{"compound": "Cs2AgCrCl6", "space_group": "P-3m1, no. 164", "system": "ε_[11-20] = +1%, uniaxial", "method": "PET-OMat-S (machine-learned potential)", "E(ε) − E(0) [meV per atom]": 0.155, "uniaxial stress (tension positive) [GPa]": 0.161}
{"compound": "MnFe2Ni3", "space_group": "P2/m", "system": "+3% biaxial strain in the (001) plane", "method": "MEAM (force field)", "E(ε) − E(0) [meV per atom]": 17.49, "average in-plane stress (tensile positive) [GPa]": 7.580}
{"compound": "SrLaGaO4", "space_group": "I4mm", "system": "-1% biaxial strain in the (100) plane", "method": "PBEsol", "E(ε) − E(0) [meV per atom]": 2.586, "average in-plane stress (tensile positive) [GPa]": -2.984}
{"compound": "LaScAl2O6", "space_group": "Imm2", "system": "+3% biaxial strain in the (010) plane", "method": "PET-OMat-S+D3(BJ) (machine-learned potential)", "E(ε) − E(0) [meV per atom]": 19.91, "average in-plane stress (tensile positive) [GPa]": 9.888}
{"compound": "h-BN", "space_group": "P63/mmc, no. 194", "system": "ε_[1-100] = -0.8%, uniaxial", "method": "rev-vdW-DF2", "E(ε) − E(0) [meV per atom]": 1.574, "uniaxial stress (tension positive) [GPa]": -6.803}
{"compound": "PdAg2Cu3Sn2", "space_group": "Pm", "system": "+4.5% shear strain between [010] and [001]", "method": "PET-OMAD-S (machine-learned potential)", "E(ε) − E(0) [meV per atom]": 4.151, "τ_shear [GPa]": 1.794}
{"compound": "Ti2NbTa2C5", "space_group": "C2/m, no. 12", "system": "(100)-plane biaxial strain: +2.25%", "method": "SevenNet-0 (machine-learned potential)", "E(ε) − E(0) [meV per atom]": 14.90, "average in-plane stress (tensile positive) [GPa]": 9.685}
{"compound": "Sb4Se3Te3", "space_group": "Pm", "system": "-2% uniaxial strain along [100]", "method": "LDA", "E(ε) − E(0) [meV per atom]": 1.185, "uniaxial stress (tension positive) [GPa]": -0.641}